DFT results

According to DFT (r2SCAN), the point defect V_Nb⁰ (site 1 of 2) in ordered Ta0.25Nb0.75Mo (space group Pmmm) (32-site supercell) has a mean outward shift of the defect site's first shell of neighbours of -0.043 Å and a largest shift of a host atom of 0.047 Å.

According to DFT (r2SCAN), the point defect Ti_Sb⁰ in Ga3Hf3Sb3Ti7 (space group P-62m) (32-site supercell) has a mean outward shift of the defect site's first shell of neighbours of -0.060 Å and a largest shift of a host atom of 0.139 Å.

At the DFT (r2SCAN) level, the point defect V_W⁰ in CrMnNbW (space group F-43m) (32-site supercell) shows a mean outward shift of the defect site's first shell of neighbours of 0.054 Å and a largest shift of a host atom of 0.077 Å.

According to DFT (r2SCAN), a neutral Ag-on-Ti antisite (next to 3 Ag, 5 Al, 4 Cu and 4 Ti) in Ti2AgCuAl2 (space group Amm2) (36-atom cell) has a mean outward shift of the defect site's first shell of neighbours of 0.017 Å and a largest shift of a host atom of 0.046 Å.

At the DFT (r2SCAN) level, the point defect V_Pt⁰ (next to 4 Mg, 4 Pt and 4 Zr) in Mg2Pt3Zr (space group P4/mmm) (24-site supercell) shows a mean outward shift of the defect site's first shell of neighbours of -0.010 Å and a largest shift of a host atom of 0.106 Å.

According to hybrid DFT (HSE06), the point defect Si_C⁰ (site 1 of 4) in C6Si5Sn (space group Pmm2) (48-site supercell) has a mean outward shift of the defect site's first shell of neighbours of 0.247 Å and a largest shift of a host atom of 0.276 Å.

According to DFT (r2SCAN), a neutral Ag vacancy (next to 3 Ag, 1 Se and 3 Te) in Ag8SeTe3 (space group P1) (24-atom cell) has a mean outward shift of the defect site's first shell of neighbours of -0.148 Å and a largest shift of a host atom of 1.913 Å.

At the DFT (r2SCAN) level, the point defect V_N⁰ (site 3 of 5) in Mo3N5TaW (space group P3m1) (40-site supercell) shows a mean outward shift of the defect site's first shell of neighbours of -0.008 Å and a largest shift of a host atom of 0.118 Å.